Calculated properties

| formula | space group | case | theory | remark | result |
|---|---|---|---|---|---|
| monoclinic Fe₃Co₃PtNi₅ | Pm | +2.4% strain along [001], no Poisson relaxation | PET-OMat-S (machine-learned potential) | - | E_strain 5.842 meV/atom; axial stress under uniaxial loading (tensile positive) 6.599 GPa |
| TiSn3S3Se5 | P3m1 | +0.5% biaxial strain in the (0001) plane | PBE+D3(BJ) | - | E_strain 0.465 meV/atom; half-trace of the in-plane stress tensor (compression negative) 0.662 GPa |
| hexagonal In₂GaAlO₆ | P6̄m2 | -1.5% biaxial strain parallel to (0001) | PBE | - | E_strain 5.238 meV/atom; half-trace of the in-plane stress tensor (compression negative) -4.833 GPa |
| K2NiF4-type potassium tetrafluoromanganate(II) | - | +1.5% strain along [110], no Poisson relaxation | SevenNet-l3i5+D3(BJ) (machine-learned potential) | - | E_strain 0.760 meV/atom; axial stress under uniaxial loading (tensile positive) 0.946 GPa |
| monoclinic YScGa₄N₆ | Cm | -1.6% biaxial strain parallel to (100) | PBEsol | - | E_strain 4.640 meV/atom; half-trace of the in-plane stress tensor (compression negative) -3.587 GPa |
| trigonal ordered Ga₀.₅Al₀.₅N | P3m1 | +3% biaxial strain parallel to (0001) | PBE+D3(BJ) | doubtful: it includes the strain energy of another functional's geometry | E_strain 21.86 meV/atom |
| rhombohedral Cu₂Ti₃TeP₆O₂₄ | R3 | -1.5% biaxial strain parallel to (0001) | PET-MAD-S 1.6+D3(BJ) (machine-learned potential) | - | E_strain 2.525 meV/atom; half-trace of the in-plane stress tensor (compression negative) -2.002 GPa |
| trigonal MoSeTe | P3̄m1 | +1.5% (0001) biaxial strain, out-of-plane dimension fixed | rev-vdW-DF2 | - | E_strain 5.150 meV/atom; half-trace of the in-plane stress tensor (compression negative) 2.557 GPa |
| CrMoN2 | P-3m1 | -0.5% biaxial strain in the (10-10) plane | MACE-MPA-0 (machine-learned potential) | - | E_strain 1.068 meV/atom; half-trace of the in-plane stress tensor (compression negative) -3.694 GPa |
| rhombohedral ordered Al₀.₅Ga₀.₅F₃ | R3̄ | +1.5% biaxial strain parallel to (0001) | PBE+D3 | - | E_strain 0.894 meV/atom; half-trace of the in-plane stress tensor (compression negative) 0.805 GPa |
| monoclinic YIn₂Al₂N₅ | Cm | +2% [010] uniaxial strain | CHGNet 0.3.0+D3(BJ) (machine-learned potential) | - | E_strain 1.730 meV/atom; axial stress under uniaxial loading (tensile positive) 2.208 GPa |
| ilmenite-type cadmium metastannate | - | -1.5% biaxial strain parallel to (0001) | PBEsol | - | E_strain 5.642 meV/atom; half-trace of the in-plane stress tensor (compression negative) -4.471 GPa |
| tetragonal GeSi₂ | I4̄m2 | +0.5% biaxial strain parallel to (001) | MACE-MPA-0 (machine-learned potential) | - | E_strain 0.393 meV/atom; half-trace of the in-plane stress tensor (compression negative) 0.591 GPa |
| tetragonal Sr₂ZrSnO₆ | P4/m | +2% biaxial strain parallel to (001) | MACE-MPA-0+D3(BJ) (machine-learned potential) | - | E_strain 9.102 meV/atom; half-trace of the in-plane stress tensor (compression negative) 5.118 GPa |
| HfZrO4 | Pc | +1% uniaxial strain along [010] | AM05 | - | E_strain 1.043 meV/atom; axial stress under uniaxial loading (tensile positive) 3.247 GPa |
| rhombohedral IrRhCo₂ | R3̄m | shear strain of +0.75% between the [0001] and [11̄00] directions | SevenNet-0 (machine-learned potential) | - | E_strain 0.116 meV/atom; τ 0.398 GPa |
| orthorhombic ordered LiCl₀.₇₅Br₀.₂₅ | Cmmm | -2% [100] uniaxial strain | PET-OMAD-S (machine-learned potential) | - | E_strain 1.226 meV/atom; axial stress under uniaxial loading (tensile positive) -1.170 GPa |
| rock-salt lithium bromide | - | shear strain of +5.4% between the [001] and [110] directions | PBE | - | E_strain 3.664 meV/atom; τ 1.040 GPa |
| rhombohedral Zn₃InGaO₆ | R3m | +3% strain along [0001], no Poisson relaxation | PET-MAD-S 1.6 (machine-learned potential) | - | E_strain 8.451 meV/atom; axial stress under uniaxial loading (tensile positive) 7.475 GPa |
| trigonal ordered In₀.₅Al₀.₅N | P3m1 | +1.6% biaxial strain parallel to (0001) | CHGNet 0.3.0+D3(BJ) (machine-learned potential) | - | E_strain 5.345 meV/atom; half-trace of the in-plane stress tensor (compression negative) 4.030 GPa |
| monoclinic Li₄AgF₅ | C2/m | -1.5% biaxial strain parallel to (001) | PBEsol | - | E_strain 2.108 meV/atom; half-trace of the in-plane stress tensor (compression negative) -1.845 GPa |
| rhombohedral TiBiFe₂O₆ | R3 | +2% (0001) biaxial strain, out-of-plane dimension fixed | PBEsol | doubtful | E_strain 10.17 meV/atom |
| monoclinic ordered Sn₀.₅Ge₀.₅F₄ | C2/m | +2% [010] uniaxial strain | LDA | - | E_strain 4.102 meV/atom; axial stress under uniaxial loading (tensile positive) 5.573 GPa |
| InTe | - | sheet, +0.5% uniaxial strain in its plane, at right angles to a shortest lattice vector | PBE | - | E_strain 0.122 meV/atom; uniaxial membrane stress (negative in compression) 0.202 N/m |
| rhombohedral In₂ScGaO₆ | R3 | -0.8% [112̄0] uniaxial strain | PET-OMat-S (machine-learned potential) | - | E_strain 0.478 meV/atom; axial stress under uniaxial loading (tensile positive) -1.570 GPa |
| CrMnPGe | Cm | -3% uniaxial strain along [100], other dimensions held | MACE-MPA-0 (machine-learned potential) | doubtful: it relaxed to a cell whose proportions differ from the given one's by over 8% | E_strain 4.130 meV/atom; axial stress under uniaxial loading (tensile positive) -3.583 GPa |
| Ru5Pt | P-6m2 | +1.5% biaxial strain in the (0001) plane | PET-OMAD-S (machine-learned potential) | - | E_strain 10.43 meV/atom; half-trace of the in-plane stress tensor (compression negative) 7.953 GPa |
| tetragonal V₃C₂F | P4̄m2 | -2.4% biaxial strain parallel to (001) | PBE | doubtful | E_strain 12.12 meV/atom |
| cubic silica | Fd3̄m | +1.2% [111] uniaxial strain | PBEsol | - | E_strain 1.532 meV/atom; axial stress under uniaxial loading (tensile positive) 2.477 GPa |
| tetragonal Ba₂HgZnO₄ | P4/mmm | -1% biaxial strain parallel to (001) | MACE-MPA-0 (machine-learned potential) | - | E_strain 1.664 meV/atom; half-trace of the in-plane stress tensor (compression negative) -1.402 GPa |
| L10 NiFe | P4/mmm | +1.5% strain along [001], no Poisson relaxation | EAM (force field) | - | E_strain 2.931 meV/atom; axial stress under uniaxial loading (tensile positive) 5.851 GPa |
| trigonal WMoS₂Te₂ | P3m1 | shear strain of +6.75% between the [11̄00] and [0001] directions | PBE+D3(BJ) | - | E_strain 4.021 meV/atom; τ -0.130 GPa |